Computed values

bare Si(100) p(2×2) surface with tilted dimers, Si atom (in H8NSi3; bonded to 2 H and N, and to Si of the surface) of reacted trisilylamine (split into H8NSi3 (on Si) and H (on Si)), coverage 0.85 per nm² / HSE06 ΔSCF on r²SCAN+rVV10 geometries (remark: its lab check passed, but had no case like this; other products may be lower) / Si 2p3/2 XPS binding energy referred to the vacuum level of the surface before adsorption and calibrated to a single measured peak 105.95 eV / XPS chemical shift of Si 2p3/2 from the substrate component 1.66 eV
α-quartz SiO<sub>2</sub>(0001) with a geminal silanol surface concentration of 9.7 × 10¹⁴ cm⁻², surface Si atom (bonded to 3 O, and to O of the adsorbate; 0.6 Å below the adsorbate-free surface's top heavy atom) beside adsorbed atomic O, coverage 0.70 per nm² / r²SCAN ΔSCF on r²SCAN+rVV10 geometries (remark: its lab check passed, but had no case like this; at best metastable, as a reacted form is lower; a bond of the surface opens) / Si 2p3/2 XPS binding energy referred to the vacuum level of the surface before adsorption and calibrated to a single measured peak 108.38 eV / XPS chemical shift of Si 2p3/2 from the substrate component -0.30 eV / ΔBE_initial(Si 2p3/2) vs. substrate peak -0.46 eV / Si 2p3/2 core-level shift from the substrate line (final-state part only) 0.16 eV